Calculated properties

Within DFT-r2SCAN, the (1-11) surface plane of Ga4N16Sb3TaZn8 [P1, #1] (remark: may be polar) is found to have a surface formation energy of 1.4 J m-2.
The (01-15) surface plane of Ga2Ge5Ni4 [R-3m, #166] (ISPIN = 1) was studied in DFT-r2SCAN, where its surface formation energy equals 0.9 J m-2.
Within DFT-r2SCAN, the (11-1) surface of SrLaMgHfO5F [P21] is found to have a surface formation energy of 1.1 J m-2.
The (20-21) surface plane of AlO5ScZn2 [P63/mmc, #194] was studied in DFT-r2SCAN (remark: may be polar), where its surface formation energy equals 1.3 J m-2.